Simulation summary

## bare tetragonal W2N(001), of the β-Mo2N type, ordered monolayer of the carboxylic acid C9H18O2 (R-COOH → RCOO* + ½ H2, R = octyl), 3.64 molecules per nm², 2 per cell
r²SCAN+rVV10 on rev-vdW-DF2 geometries results
remark: not checked against measurements
WF of the uncoated surface: 3.92 eV